Computed values

Formula  Space group  Theory  Remark  Result
perovskite YTiO3  Pnma  r2SCAN+U  without scattering by spins  a-axis lattice thermal conductivity κ_lat at 300 K (r2SCAN+U, phonon BTE) 6.32 W/(m·K); b-axis κ_L at 300 K from the phonon BTE with r2SCAN+U 5.83 W/(m·K); r²SCAN+U Boltzmann transport lattice thermal conductivity κ_lat along [001] at 300 K 5.94 W/(m·K); r2SCAN+U Boltzmann-transport lattice thermal conductivity κ_l along the highest-κ direction at 300 K 6.32 W/(m·K); r2SCAN+U BTE mean phonon thermal conductivity at 300 K neglecting phonon-isotope scattering 6.05 W/(m·K)
SrW2O6  C2/m  r2SCAN+U  without scattering by spins  a-axis lattice thermal conductivity κ_lat at 300 K (r2SCAN+U, phonon BTE) 5.19 W/(m·K); b-axis κ_L at 300 K from the phonon BTE with r2SCAN+U 5.80 W/(m·K); r²SCAN+U Boltzmann transport lattice thermal conductivity κ_lat along [001] at 300 K 3.06 W/(m·K); r2SCAN+U Boltzmann-transport lattice thermal conductivity κ_l along the highest-κ direction at 300 K 5.80 W/(m·K); r2SCAN+U BTE mean phonon thermal conductivity at 300 K neglecting phonon-isotope scattering 4.71 W/(m·K)
tetragonal spinel ZnMn2O4  -  r2SCAN+U  without scattering by spins  a-axis lattice thermal conductivity κ_lat at 300 K (r2SCAN+U, phonon BTE) 22.42 W/(m·K); b-axis κ_L at 300 K from the phonon BTE with r2SCAN+U 22.42 W/(m·K); r²SCAN+U Boltzmann transport lattice thermal conductivity κ_lat along [001] at 300 K 13.69 W/(m·K); r2SCAN+U Boltzmann-transport lattice thermal conductivity κ_l along the highest-κ direction at 300 K 22.42 W/(m·K); r2SCAN+U BTE mean phonon thermal conductivity at 300 K neglecting phonon-isotope scattering 19.74 W/(m·K)
orthorhombic MgFeGaO4  Imma  r2SCAN+U  without scattering by spins  a-axis lattice thermal conductivity κ_lat at 300 K (r2SCAN+U, phonon BTE) 20.88 W/(m·K); b-axis κ_L at 300 K from the phonon BTE with r2SCAN+U 20.69 W/(m·K); r²SCAN+U Boltzmann transport lattice thermal conductivity κ_lat along [001] at 300 K 21.59 W/(m·K); r2SCAN+U Boltzmann-transport lattice thermal conductivity κ_l along the highest-κ direction at 300 K 21.59 W/(m·K); r2SCAN+U BTE mean phonon thermal conductivity at 300 K neglecting phonon-isotope scattering 21.22 W/(m·K)
trirutile Cr2TeO6  -  r2SCAN+U  without scattering by spins  a-axis lattice thermal conductivity κ_lat at 300 K (r2SCAN+U, phonon BTE) 38.51 W/(m·K); b-axis κ_L at 300 K from the phonon BTE with r2SCAN+U 38.51 W/(m·K); r²SCAN+U Boltzmann transport lattice thermal conductivity κ_lat along [001] at 300 K 51.20 W/(m·K); r2SCAN+U Boltzmann-transport lattice thermal conductivity κ_l along the highest-κ direction at 300 K 51.20 W/(m·K); r2SCAN+U BTE mean phonon thermal conductivity at 300 K neglecting phonon-isotope scattering 44.41 W/(m·K)
K2NiO2  I4/mmm  r2SCAN+U  without scattering by spins  a-axis lattice thermal conductivity κ_lat at 300 K (r2SCAN+U, phonon BTE) 3.27 W/(m·K); b-axis κ_L at 300 K from the phonon BTE with r2SCAN+U 3.27 W/(m·K); r²SCAN+U Boltzmann transport lattice thermal conductivity κ_lat along [001] at 300 K 4.78 W/(m·K); r2SCAN+U Boltzmann-transport lattice thermal conductivity κ_l along the highest-κ direction at 300 K 4.78 W/(m·K); r2SCAN+U BTE mean phonon thermal conductivity at 300 K neglecting phonon-isotope scattering 3.81 W/(m·K)
tetragonal NaLa4S5  I4/m  r2SCAN+U  without scattering by electrons; metallic, and in good metals electrons carry most of the heat; the lattice part leaves out scattering by electrons, so may be too high  a-axis lattice thermal conductivity κ_lat at 300 K (r2SCAN+U, phonon BTE) 12.14 W/(m·K); b-axis κ_L at 300 K from the phonon BTE with r2SCAN+U 12.14 W/(m·K); r²SCAN+U Boltzmann transport lattice thermal conductivity κ_lat along [001] at 300 K 18.87 W/(m·K); r2SCAN+U Boltzmann-transport lattice thermal conductivity κ_l along the highest-κ direction at 300 K 18.87 W/(m·K); r2SCAN+U BTE mean phonon thermal conductivity at 300 K neglecting phonon-isotope scattering 14.42 W/(m·K)
rhombohedral ZnMnTi2O6  R3  r2SCAN+U  without scattering by spins  a-axis lattice thermal conductivity κ_lat at 300 K (r2SCAN+U, phonon BTE) 6.26 W/(m·K); b-axis κ_L at 300 K from the phonon BTE with r2SCAN+U 6.26 W/(m·K); r²SCAN+U Boltzmann transport lattice thermal conductivity κ_lat along [001] at 300 K 5.05 W/(m·K); r2SCAN+U Boltzmann-transport lattice thermal conductivity κ_l along the highest-κ direction at 300 K 6.26 W/(m·K); r2SCAN+U BTE mean phonon thermal conductivity at 300 K neglecting phonon-isotope scattering 5.89 W/(m·K)
triclinic CrTi2O5  P-1  r2SCAN+U  without scattering by spins  a-axis lattice thermal conductivity κ_lat at 300 K (r2SCAN+U, phonon BTE) 14.87 W/(m·K); b-axis κ_L at 300 K from the phonon BTE with r2SCAN+U 13.78 W/(m·K); r²SCAN+U Boltzmann transport lattice thermal conductivity κ_lat along [001] at 300 K 14.48 W/(m·K); r2SCAN+U Boltzmann-transport lattice thermal conductivity κ_l along the highest-κ direction at 300 K 15.60 W/(m·K); r2SCAN+U BTE mean phonon thermal conductivity at 300 K neglecting phonon-isotope scattering 14.25 W/(m·K)
rhombohedral La2FeAlO6  R-3  r2SCAN+U  without scattering by spins  a-axis lattice thermal conductivity κ_lat at 300 K (r2SCAN+U, phonon BTE) 3.38 W/(m·K); b-axis κ_L at 300 K from the phonon BTE with r2SCAN+U 3.38 W/(m·K); r²SCAN+U Boltzmann transport lattice thermal conductivity κ_lat along [001] at 300 K 4.03 W/(m·K); r2SCAN+U Boltzmann-transport lattice thermal conductivity κ_l along the highest-κ direction at 300 K 4.03 W/(m·K); r2SCAN+U BTE mean phonon thermal conductivity at 300 K neglecting phonon-isotope scattering 3.60 W/(m·K)
stranskiite (CuZn2(AsO4)2)  -  r2SCAN+U  without scattering by spins  a-axis lattice thermal conductivity κ_lat at 300 K (r2SCAN+U, phonon BTE) 7.32 W/(m·K); b-axis κ_L at 300 K from the phonon BTE with r2SCAN+U 6.05 W/(m·K); r²SCAN+U Boltzmann transport lattice thermal conductivity κ_lat along [001] at 300 K 4.50 W/(m·K); r2SCAN+U Boltzmann-transport lattice thermal conductivity κ_l along the highest-κ direction at 300 K 7.62 W/(m·K); r2SCAN+U BTE mean phonon thermal conductivity at 300 K neglecting phonon-isotope scattering 5.83 W/(m·K)
monoclinic Cu2WO5  C2/m  r2SCAN+U  without scattering by spins  a-axis lattice thermal conductivity κ_lat at 300 K (r2SCAN+U, phonon BTE) 1.93 W/(m·K); b-axis κ_L at 300 K from the phonon BTE with r2SCAN+U 1.24 W/(m·K); r²SCAN+U Boltzmann transport lattice thermal conductivity κ_lat along [001] at 300 K 1.24 W/(m·K); r2SCAN+U Boltzmann-transport lattice thermal conductivity κ_l along the highest-κ direction at 300 K 2.83 W/(m·K); r2SCAN+U BTE mean phonon thermal conductivity at 300 K neglecting phonon-isotope scattering 1.73 W/(m·K)
Mg3MnO4  I4/mmm  r2SCAN+U  without scattering by spins  a-axis lattice thermal conductivity κ_lat at 300 K (r2SCAN+U, phonon BTE) 20.39 W/(m·K); b-axis κ_L at 300 K from the phonon BTE with r2SCAN+U 20.39 W/(m·K); r²SCAN+U Boltzmann transport lattice thermal conductivity κ_lat along [001] at 300 K 19.59 W/(m·K); r2SCAN+U Boltzmann-transport lattice thermal conductivity κ_l along the highest-κ direction at 300 K 20.39 W/(m·K); r2SCAN+U BTE mean phonon thermal conductivity at 300 K neglecting phonon-isotope scattering 20.56 W/(m·K)
Cu(IO3)2  P21  r2SCAN+U  without scattering by spins  a-axis lattice thermal conductivity κ_lat at 300 K (r2SCAN+U, phonon BTE) 1.82 W/(m·K); b-axis κ_L at 300 K from the phonon BTE with r2SCAN+U 1.18 W/(m·K); r²SCAN+U Boltzmann transport lattice thermal conductivity κ_lat along [001] at 300 K 1.74 W/(m·K); r2SCAN+U Boltzmann-transport lattice thermal conductivity κ_l along the highest-κ direction at 300 K 2.17 W/(m·K); r2SCAN+U BTE mean phonon thermal conductivity at 300 K neglecting phonon-isotope scattering 1.61 W/(m·K)
Ge2Te3  P-31m  r2SCAN+U+rVV10  without scattering by electrons  a-axis lattice thermal conductivity κ_lat at 300 K (r2SCAN+U, phonon BTE) 2.40 W/(m·K); b-axis κ_L at 300 K from the phonon BTE with r2SCAN+U 2.40 W/(m·K); r²SCAN+U Boltzmann transport lattice thermal conductivity κ_lat along [001] at 300 K 0.95 W/(m·K); r2SCAN+U BTE mean phonon thermal conductivity at 300 K neglecting phonon-isotope scattering 1.93 W/(m·K); r2SCAN+U Boltzmann-transport lattice thermal conductivity κ_l along the highest-κ direction at 300 K 2.40 W/(m·K)
YCr(BO3)2  R-3  r2SCAN+U  without scattering by spins  a-axis lattice thermal conductivity κ_lat at 300 K (r2SCAN+U, phonon BTE) 12.95 W/(m·K); b-axis κ_L at 300 K from the phonon BTE with r2SCAN+U 12.95 W/(m·K); r²SCAN+U Boltzmann transport lattice thermal conductivity κ_lat along [001] at 300 K 10.68 W/(m·K); r2SCAN+U Boltzmann-transport lattice thermal conductivity κ_l along the highest-κ direction at 300 K 12.95 W/(m·K); r2SCAN+U BTE mean phonon thermal conductivity at 300 K neglecting phonon-isotope scattering 12.30 W/(m·K)